Computed values

With DFT (r2SCAN), we obtain for Zr2Mn5Sn3 in P4mm a magnetization M of 1.07 Bohr magnetons per atom. Calculations on Ca5P3 in C2/m with r2SCANh (remark: the magnetic order is undecided) yield a magnetization M of 0.12 Bohr magnetons per atom. With r2SCAN+rVV10, we obtain for InGaSe in I4/mmm a magnetization M of 0.00 Bohr magnetons per atom. With r2SCAN+rVV10, we obtain for NbLa3S5 in Amm2 a magnetization M of 0.00 Bohr magnetons per atom. Calculations on In4C in P-3 with DFT (r2SCAN) yield a magnetization M of 0.00 Bohr magnetons per atom. With DFT (r2SCAN), we obtain for GeSe2S in P212121 a magnetization M of 0.00 Bohr magnetons per atom. With r2SCAN+rVV10, we obtain for Cr3CaRbCs3Br6Cl6 in R-3 a magnetization M of 0.60 Bohr magnetons per atom. Calculations on AlMnBO5 in P4/nmm with r2SCAN+U yield a magnetization M of 0.00 Bohr magnetons per atom. With DFT (r2SCAN), we obtain for Sn3Ru6WLu2 in Immm a magnetization M of 0.00 Bohr magnetons per atom. Calculations on CoCr2Sc in R3m with DFT (r2SCAN) yield a magnetization M of 0.06 Bohr magnetons per atom. With DFT (r2SCAN), we obtain for Zn5O4 in I-4 a magnetization M of 0.00 Bohr magnetons per atom. With DFT (r2SCAN), we obtain for Ru3Tc in Pmma a magnetization M of 0.00 Bohr magnetons per atom. Calculations on Mn2IrO6 in P21/c with r2SCAN+U yield a magnetization M of 0.00 Bohr magnetons per atom. Calculations on Bi2AlO5 in P1 with r2SCAN+rVV10 yield a magnetization M of 0.00 Bohr magnetons per atom. Calculations on GaNaTe2 in Pna21 with r2SCANh yield a magnetization M of 0.00 Bohr magnetons per atom. Calculations on BeCd2O3 in C2/c with DFT (r2SCAN) yield a magnetization M of 0.00 Bohr magnetons per atom.